Simulation summary

the aqueous acid etch step on an oxidized Ge nitride surface (cluster GeF₃-NHGe(OH)₃, Ge-N bond hydrolyzed with H₃O⁺) (3 added explicit waters, c(etchant) = 1 mol/L, along the associative path) was studied in LC-ωPBE-D3(BJ)/SMD//B3LYP-D4 (remark: this method missed its lab check; probably too high, as the hydronium must stay beside the bond), where its ΔG_RC relative to isolated reactants (T = 25 °C) equals 34.4 kJ/mol, its G(first intermediate, adduct) − G(separated reactants) at 25 °C equals 27.7 kJ/mol, its G_rel of the 2nd TS (H transfer, 25 °C, reference: reactants at infinite separation) equals 27.9 kJ/mol, its relative free energy at 25 °C of the adduct formed as the second intermediate, with the sum of the isolated reactants set to zero equals 3.9 kJ/mol, its G_rel of the 3rd intermediate (adduct, T = 25 °C, zero at isolated reactants) equals -4.4 kJ/mol and its ΔG(TS4) vs. separated reactants (Ge-O formation, 25 °C) equals 7.9 kJ/mol. Boron trapped by the vanadium vacancy in V₂N (space group P3̄1m, trigonal) (nearest neighbors of B: 1 N) was studied in r2SCAN (remark: not checked against measurements; the lowest interstitial has a host atom off its site, which may take a high barrier to reach; in the undisturbed crystal it would dissolve less, bind to vacancies more strongly and perhaps move faster), where its E_b of interstitial B to the vacancy (no ZPE, E_b > 0 for attraction) equals 0.28 eV and its ZPE-corrected binding energy of interstitial boron to the vacancy (positive for attraction) equals 0.31 eV. the product complex of the gas-phase silylation Sc(acac)3 + SiH4 → Sc(SiH3)(acac)2 + Hacac (singlet; Hacac: acetylacetone (enol), acac: acetylacetonate) was studied in PBE0-D3(BJ)//ωB97X-D3(BJ) (remark: not checked against measurements), where its relative enthalpy at 298 K (vs. separated reactants) equals 160.8 kJ/mol. acac ligand loss from Al(C₂H₅)₂(acac)* to give Al(C₂H₅)₂* and acac* on RuAl(110) with Al/Ru termination (acac: acetylacetonate) was studied in harmonic transition-state theory on RPBE//rev-vdW-DF2, where its log10 of the reverse rate constant in s⁻¹ at 300 °C, per site at unit coverages equals 10.4 and its log10 of the reaction probability per gas-surface collision at 300 °C equals -14.0. Within PBEsol, a kink in a ledge lying along [11̄1] on the (110) surface plane of Ta (space group Im3̄m, cubic) (from the unreconstructed (11 7 2̄) vicinal surface, kink spacing 7.6 Å, terrace width 9.0 Å) is found to have a kink relaxation energy (unrelaxed minus relaxed) of 158 meV and a total coordination deficit per kink relative to the straight step (r_cut = 3.41 Å) of 0.67. the reaction RhCl(PF3)2* → Rh(PF3)2* + Cl* on Rh(111) precovered with 6.4 CH3 per nm² (1.57 nm² cell) was studied in harmonic transition-state theory on optB88-vdW//rev-vdW-DF2 (remark: the same calculation in rev-vdW-DF2 missed its lab check on clean surfaces' barriers; the saddle has no imaginary mode on a rigid slab; any barrier to entering the layer is left out; may be too fast, as any rise to the separated fragments isn't counted), where its log10 of the reactive sticking coefficient at 300 °C, neglecting site blocking by the layer equals 0.0. Interstitial Ar in Ga7AlAs8 (space group F-43m) (an ordered alloy, with the pure elements as reservoirs) was studied in HSE06 (remark: a lower state may be missing; not checked against measurements), where its formation energy for E_F in the middle of the band gap equals 4.83 eV, its equilibrium charge state for a mid-gap Fermi level equals 0.00 e and its charge-state 0 formation energy (E_F at the VB maximum) equals 4.83 eV. C interstitial near the nitrided SiO₂/4H-SiC interface on the polar faces (5.4 Å into the 4H-SiC from interface 2, the C face, (000-1), of 4H-SiC against nitrided SiO2, bonded to 1 C + 2 Si at charge +2, bonded to 4 Si at charge -2, Fermi level at the VBM of 4H-SiC, against graphite) was studied in r2SCAN (remark: one site in one model; the defect moves or rebonds away from this site; its depth differs with its charge; not checked against measurements), where its E_f (q = -2) equals 11.23 eV. the aqueous cleavage of the Hf-N bond of Hf(OH)3-NHHf(OH)3 (a cluster model of the oxidised surface of a nitride of Hf) by acid hydrolysis with H3O⁺ (3 further explicit waters, etchant at 1 mol/L, hydrolysis) was studied in PBE0-D3(BJ)/SMD//B3LYP-D4 (remark: this method missed its lab check; the vibrations don't confirm a saddle; the metal has fewer neighbors than in many solids, so may react far more easily than its film; the metal may hold too few waters; ωB97M-V's barriers on metals are below measured ones; forms with a further bridge, which can be much lower, were left out), where its activation free energy at 25 °C (largest rise from the reactants or any earlier minimum) equals 50.1 kJ/mol and its decadic logarithm of the Eyring–Polanyi rate per bond in s⁻¹ at 25 °C with etchant at 1 mol dm⁻³ equals 4.0. α-Ga₂O₃:Zr (R-3c) with 1.56% of Ga replaced by Zr (6.5 × 10^20 cm^-3) (periodic neutral impurities, r2SCAN lattice of the undoped host, spin-orbit coupling neglected) was studied in r2SCAN (remark: not checked against measurements), where its E_F − E_C (rigid-band approximation, undoped host at the same electron concentration) equals 0.883 eV and its N(E_F) of the undoped host with rigid bands filled to the same electron concentration equals 1.3e+21 per eV per cm³. Within harmonic transition-state theory on optB88-vdW//rev-vdW-DF2, the reaction SiH3Cl* → SiH3* + Cl* on Si-terminated C54-TiSi2(111) precovered with 5.9 I per nm² (1.36 nm² cell) (remark: the same calculation in rev-vdW-DF2 missed its lab check on clean surfaces' barriers; the surface itself rearranges; the layer has a lower arrangement that the search missed; the path may rise further; only an estimate, as no saddle converged) is found to have a log10 of the reverse rate constant in s⁻¹ at 300 °C, per site at unit coverages of 6.4. Within r²SCAN+rVV10, strontium- and germanium-codoped wurtzite AlN, with 25% and 25% of cation sites occupied, respectively (zero external stress, random alloy modelled by one Al₂₄Sr₁₂Ge₁₂N₄₈ SQS, no domain walls) (remark: this method missed its lab check) is found to have a piezoelectric coefficient d33 of 4.3 pm/V, a piezoelectric coefficient d31 of -2.1 pm/V, a piezoelectric coefficient d15 of -3.5 pm/V and a thin-film piezoelectric coefficient d33,f along c, substrate-clamped of 2.90 pm/V. a shorted capacitor of polar (Pca21) ZrO2 (001) between N-ended MoN(0001) electrodes (8 cation planes thick, NiAs-type MoN strained to fit the film, abrupt single-domain model, polarization counted from cubic fluorite) was studied in RPBE on r²SCAN+rVV10 geometries (remark: the same calculation in HSE06 missed its lab check; the electrode is strained by up to 7.6%; an electrode reconstructed), where its Schottky barrier for holes Φ_Bp (P toward the contact) equals 0.93 eV. An H atom (neighbours Ga at 1.65 Å (which has 4 O), Ga at 1.95 Å (3 O); nearest O at 2.55 and 2.58 Å) at an O vacancy holding one H (charge 0; as H on metal; the missing O was bonded to 3 Ga; nearest metals Ga at 1.8 Å, Ga at 1.9 Å, Ga at 2.5 Å, Ga at 3.0 Å and Zn at 3.0 Å) in amorphous Ga-Zn oxide (Ga:Zn = 5:1) was studied in LAK on r²SCAN geometries (remark: a learned potential made the glass; this form is never the stable one in HSE06), where its s-channel spin population in the atom's projector augmented-wave sphere equals 0.014 electrons. The band of the torsion of OH bonded to Hf (mixed with the Hf-O stretch of OH bonded to Hf; 3 modes per cell) on hydroxylated monoclinic HfO2(-111), with 2.3 terminal OH and 2.3 bridging OH per nm² (1.3 nm² cell) was studied in r²SCAN+rVV10 (remark: such values missed their lab check in r2SCAN+rVV10), where its minimum harmonic wavenumber among the band's modes equals 527 cm⁻¹ and its highest harmonic frequency in the band equals 533 cm⁻¹. A C atom (in a molecule with no bond to the surface; bonded to 3 H and C; one of 4 alike) of intact adsorbed Zr(NEtMe)4 on (0001)-oriented β-Si₃N₄ with surface concentrations of 6.0 × 10¹⁴ NH₂/cm² and 6.0 × 10¹⁴ NH/cm² (at a coverage of 0.67/nm²) was studied in PBEsol ΔSCF on r²SCAN+rVV10 geometries (remark: not checked against measurements), where its C 1s XPS binding-energy shift relative to C bonded to 3 H and C in gaseous tetrakis(ethylmethylamido)zirconium (TEMAZ) equals -0.83 eV. In on Ge's site next to interstitial F in diamond-cubic Ge (space group Fd-3m) (at the measured lattice, charge 0, atom: F with 1 Ge at 1.85 Å and 1 In at 2.14 Å, part of the defect) was studied in r2SCAN, where its ground-state partial charge on fluorine from Bader analysis equals -0.77 e. The band of the symmetric Mo-C stretch of CH3 bonded to three Mo (mixed with the rock of CH3 bonded to three Mo; one mode per cell) at the reacting site before the step Me* → CH2* + H* (earlier: Me is adsorbed alone) on clean Mo(110) surface (1.1 nm² surface cell) was studied in r²SCAN+rVV10, where its bond length averaged over the stretching bonds equals 2.344 Å, its longitudinal interatomic force constant (Cartesian IFC) of the bond equals 3.6 eV/Å² and its relative contribution of the named vibration to the band equals 77 %. In on Al's site near the interface of Al2O3 on As-terminated In0.5Ga0.5As(001) (d = 0.4 Å from interface 1 (upper As-terminated In₀.₅Ga₀.₅As(001)/a-Al₂O₃ interface) into amorphous Al₂O₃, coordinated by 4 O) was studied in HSE06 (remark: one site in one model; the glass itself may hold the carrier; includes a wider rearrangement of the stack; not converged with the cell's size; this method missed its lab check), where its ε(0/-2) − E_VBM, In₀.₅Ga₀.₅As equals 0.41 eV, its trap level (0/-2) below E_C of In₀.₅Ga₀.₅As equals 0.11 eV, its E_t − E_v (0/-2), a-Al₂O₃ equals 4.46 eV and its trap level (0/-2) below E_C of a-Al₂O₃ equals 0.97 eV. Within ωB97X-D3(BJ), the gas-phase protolysis TaH3Cp2 + HCl → TaH3CpCl + CpH is found to have a reaction entropy change ΔS at 298 K and a pressure of 1 bar of 57.5 J/(mol K) and a change in zero-point energy on reaction of 3.0 kJ/mol. Within r²SCAN with half a core hole, an O atom (neighbours Ga at 1.92 Å (which has 4 O), In at 2.27 Å (6 O), Zn at 2.28 Å (5 O), In at 2.33 Å (6 O), In at 2.51 Å (6 O)) in amorphous multicomponent oxide with In, Ga and Zn cations in a mole ratio of 3:2:1 (sample 5, generated by quenching, no defect introduced, smeared by 1 eV, energy axis anchored to the peak position measured for ZnO) (remark: such values missed their lab check; a learned potential made the glass) is found to have a rising-edge energy at 0.25 Mb in the O K-edge absorption spectrum of 531.60 eV, a normalized first moment of the O K-edge XAS spectrum over 528–548 eV of 538.40 eV, a location of the 1st of 4 maxima in the O K-edge absorption cross-section of 533.3 eV, a photon energy of O K-edge absorption peak 2 of 4 of 535.5 eV, an energy position of peak 3 of 4 in the O K-edge absorption spectrum of 537.7 eV and an O K-edge NEXAFS peak position (4th of 4) of 541.7 eV. The nitrogen–nitrogen complex (N(O)–N(O)) in zircon-type ZrSiO₄ (charge +1, spin 1/2, about C1 symmetry, nucleus: N with 1 N at 1.36 Å, 1 Si at 1.77 Å and 2 Zr at 2.25 to 2.43 Å, part of the defect, 1.36 Å from the atom with the most spin) was studied in HSE06 (remark: a lower, rearranged state exists), where its principal component of A(¹⁴N) with the smallest absolute value equals 0.16 MHz, its ¹⁴N A-tensor eigenvalue of intermediate magnitude equals -0.47 MHz, its principal ¹⁴N hyperfine coupling constant of largest magnitude equals 38.4 MHz and its core polarisation term of the ¹⁴N isotropic HFCC equals -11.9 MHz. Within r²SCAN-D4/SMD//B3LYP-D4 with 12 explicit outer waters, the aqueous equilibrium [Bi(C3H4N2)(H2O)7]³⁺ + C3H4N2 ⇌ [Bi(C3H4N2)2(H2O)6]³⁺ + H2O (ligand, in any protonation state: imidazole) (remark: the same calculation in ωB97M-V/SMD missed its lab check; the method's mean absolute error on like measurements is 2.9 log units) is found to have a log10 of the association constant at 25 °C of 1.6. Within r²SCAN with HSE06 band edges, K on Y's site in YAl3N4 (space group Cm) (an ordered alloy, with the pure elements as reservoirs) (remark: not checked against measurements) is found to have a formation energy for E_F in the middle of the band gap of 7.51 eV and an equilibrium charge state for a mid-gap Fermi level of -1 e. BaTiO₃ (perovskite, 8 f.u. cell, 2 Sr in place of Ba, 2 Hf in place of Ti) (single SQS realization, lattice and atoms fully relaxed at zero pressure, Cm, axes a_pc ≤ b_pc ≤ c_pc) was studied in PBEsol (remark: not checked against measurements; includes local shifts around the defects), where its average polar shift of Ti in the a direction equals 0.064 Å, its average polar shift of Ti in the b direction equals 0.064 Å and its average c-axis polar displacement of titanium atoms equals 0.170 Å. An O atom (neighbours Ga at 1.87 Å (which has 4 O), Zn at 1.94 Å (4 O), In at 2.13 Å (5 O); 2.86 Å from the defect) at an O vacancy (charge +2; the missing O was bonded to 1 In and 2 Zn; nearest metals Zn at 1.9 Å, Zn at 2.2 Å, Zn at 2.6 Å, In at 3.0 Å and In at 3.4 Å) in amorphous multicomponent oxide with In, Ga and Zn cations in a mole ratio of 1:1:4 (1 eV broadening, energies calibrated against the measured ZnO peak) was studied in r²SCAN with half a core hole (remark: such values missed their lab check; a learned potential made the glass), where its rising-edge energy at 0.25 Mb in the O K-edge absorption spectrum equals 531.30 eV, its normalized first moment of the O K-edge XAS spectrum over 528–548 eV equals 538.67 eV, its location of the 1st of 3 maxima in the O K-edge absorption cross-section equals 534.9 eV, its photon energy of O K-edge absorption peak 2 of 3 equals 536.7 eV and its energy position of peak 3 of 3 in the O K-edge absorption spectrum equals 544.5 eV. Within PBEsol on HSE06 geometries, the magnesium–zinc complex (Mg(Al)–Zn(Al)) in wurtzite AlN (space group P6₃mc, hexagonal) (charge 0, spin 1, about Cs symmetry, nucleus: N with 3 Al at 1.92 to 1.93 Å and 1 Zn at 2.13 Å, 3.36 Å from the atom with the most spin) is found to have a ¹⁴N isotropic hyperfine coupling constant of 4.11 MHz, a dipolar hyperfine coupling T of ¹⁴N (A∥ = A_iso + 2T) of 7.91 MHz, a ¹⁴N nuclear quadrupole coupling constant of 3.29 MHz and a local spin population from Voronoi analysis of 0.362 electrons. a bilayer of ZrSSe (S-Zr-Se from the bottom) on ZrSSe (Se-Zr-S from the bottom) in AcB CbA stacking (site order: bottom to top, uppercase = anion) was studied in HSE06 on r²SCAN+rVV10 geometries (remark: not checked against measurements), where its calculated band gap E_g equals 1.28 eV. An O atom (bonded to 1 In and 3 Zn; 3.29 Å from the defect) at an O vacancy with one H 2.9 Å away (charge -1; as H on metal; the missing O was bonded to 4 Zn; the metals nearest to the vacant site are Zn at 1.5 Å, Zn at 1.6 Å, Zn at 1.8 Å, Zn at 2.3 Å and Zn at 3.2 Å) in amorphous In-Zn oxide (In:Zn = 1:2) was studied in r2SCAN (remark: not checked against measurements; a learned potential made the glass; it may ionize in a larger cell; metals trap two of the electrons, and in HSE06 such forms are almost never as stable as charge +1; without the cell's charged background, about 0.2 eV higher per unit of positive charge; with the core hole its sign may differ), where its initial-state contribution to the O 1s binding energy shift from the average over O atoms in the defect-free film equals -0.48 eV and its O 1s BE shift (initial state only, same atom, defective minus pristine) equals 0.01 eV. A gold interstitial in normal spinel MgAl₂O₄ was studied in G₀W₀@r²SCAN + r²SCAN relaxation energies (remark: a lower state may be missing; spin-orbit coupling matters here, and is left out; less sure for a partly filled d or f shell; a charge may not be stable; an unsure finite-size correction; the carriers may be the host's own; the host's gap may be too narrow; not converged with the cell's size; not checked against measurements), where its transition level (4+/5+) above E_v equals 0.51 eV. Within RPBE//r²SCAN+rVV10, the reaction Fe* + 2 Cl* + 2 CO(g) → Fe vacancy + FeCl2(CO)2(g) at a top Fe atom (originally bonded to 5 Cl) on FeCl₂(101̄4) slab (1.50 nm² supercell) (remark: not checked against measurements; includes a rearrangement of the surface; its electronic state is in doubt; the vacancy's form may be peculiar to r2SCAN+rVV10) is found to have a ΔE_rxn per atom removed (overall reaction) of -1.16 eV. the reaction AlH3(N(CH3)3)* → AlH2(N(CH3)3)* + H* on Al-terminated Al3Ti(110) precovered with 7.1 Br per nm² (1.4 nm² cell) was studied in rev-vdW-DF2 (remark: this method missed its lab check on clean surfaces' barriers; the surface itself rearranges; an adsorbed state may be short-lived; the layer has a lower arrangement that the search missed; the layer rearranges into a higher form than its reference, and a lower one may exist; the search may have missed a lower arrangement of the layer; may include a further rebuilding of the surface), where its E_TS − E_IS, with the adsorbed reactant as initial state equals 0.58 eV.